formula  space group  theory  result
triclinic C$_6$H$_6$Cl$_2$N$_4$O$_2$  P-1  r2SCAN+rVV10  nitrogen 2p occupation number per atom 3.7; centre of gravity of the occupied N 2p states with respect to the top of the valence band -3.85 eV; chlorine 3p occupation number per atom 5.0; centre of gravity of the occupied Cl 3p states with respect to the top of the valence band -2.75 eV
monoclinic bismuth aluminum oxide (BiAlO$_3$)  C2/c  r2SCAN  bismuth 6s occupation number per atom 1.8; centre of gravity of the occupied Bi 6s states with respect to the top of the valence band -8.14 eV; bismuth 6p occupation number per atom 1.3; centre of gravity of the occupied Bi 6p states with respect to the top of the valence band -3.73 eV; aluminum 3p occupation number per atom 0.7; centre of gravity of the occupied Al 3p states with respect to the top of the valence band -4.58 eV
orthorhombic lead tin selenide (Pb$_2$SnSe$_3$)  Immm  r2SCAN+rVV10  lead 6s occupation number per atom 1.9; centre of gravity of the occupied Pb 6s states with respect to the top of the valence band -8.05 eV; lead 6p occupation number per atom 1.6; tin 5s occupation number per atom 1.9; centre of gravity of the occupied Sn 5s states with respect to the top of the valence band -6.15 eV; tin 5p occupation number per atom 1.7
hexagonal Hf-Pd-Zn-Al compound Hf$_3$Pd$_2$ZnAl$_3$  P-62m  r2SCAN  aluminum 3p occupation number per atom 2.6; barycentre of the filled part of the Al 3p band referenced to the Fermi energy -3.48 eV
hexagonal Y-Mg-Ir-Ag compound Y$_3$Mg$_3$Ir$_2$Ag  P-62m  r2SCAN  yttrium 4d occupation number per atom 2.2; barycentre of the filled part of the Y 4d band referenced to the Fermi energy -2.34 eV; iridium 5d occupation number per atom 8.4; barycentre of the filled part of the Ir 5d band referenced to the Fermi energy -2.42 eV; silver 4d occupation number per atom 9.8; barycentre of the filled part of the Ag 4d band referenced to the Fermi energy -5.74 eV
monoclinic C$_5$H$_{14}$N$_2$O$_7$Se$_2$V  P2$_1$  r2SCAN+rVV10  carbon 2p occupation number per atom 2.7; centre of gravity of the occupied C 2p states with respect to the top of the valence band -6.78 eV; oxygen 2p occupation number per atom 4.7; centre of gravity of the occupied O 2p states with respect to the top of the valence band -4.22 eV; selenium 4p occupation number per atom 2.0; centre of gravity of the occupied Se 4p states with respect to the top of the valence band -6.44 eV
orthorhombic lanthanum platinum antimonide (La$_2$Pt$_3$Sb)  Fmmm  r2SCAN  lanthanum 5d occupation number per atom 1.9; barycentre of the filled part of the La 5d band referenced to the Fermi energy -2.94 eV; lanthanum 4f occupation number per atom 0.2; barycentre of the filled part of the La 4f band referenced to the Fermi energy -2.07 eV; platinum 5d occupation number per atom 9.0; barycentre of the filled part of the Pt 5d band referenced to the Fermi energy -3.25 eV
Mn2ZrGe4O12  P4/nbm  r2SCAN+U  germanium 4p occupation number per atom 1.0; centre of gravity of the occupied Ge 4p states with respect to the top of the valence band -5.91 eV; oxygen 2p occupation number per atom 5.1; centre of gravity of the occupied O 2p states with respect to the top of the valence band -4.19 eV
cubic francium lead sulfide (Fr$_2$Pb$_2$S$_3$)  I2$_1$3  r2SCAN+rVV10  lead 6s occupation number per atom 1.8; centre of gravity of the occupied Pb 6s states with respect to the top of the valence band -7.45 eV; lead 6p occupation number per atom 1.8; sulfur 3p occupation number per atom 4.9; centre of gravity of the occupied S 3p states with respect to the top of the valence band -1.51 eV
triclinic Ba-Sr-In compound Ba$_8$Sr$_2$In  P-1  r2SCAN  barium 5p occupation number per atom 6.0; barycentre of the filled part of the Ba 5p band referenced to the Fermi energy -14.66 eV; indium 5s occupation number per atom 1.7; barycentre of the filled part of the In 5s band referenced to the Fermi energy -4.91 eV; indium 5p occupation number per atom 3.5; barycentre of the filled part of the In 5p band referenced to the Fermi energy -0.81 eV
monoclinic barium platinum niobium oxide (Ba$_2$Pt$_3$NbO$_{12}$)  C2  r2SCAN  oxygen 2p occupation number per atom 4.9; barycentre of the filled part of the O 2p band referenced to the Fermi energy -3.13 eV
monoclinic La-Co-Cu compound LaCoCu  P2$_1$/c  r2SCAN  copper 3d occupation number per atom 9.7; barycentre of the filled part of the Cu 3d band referenced to the Fermi energy -3.06 eV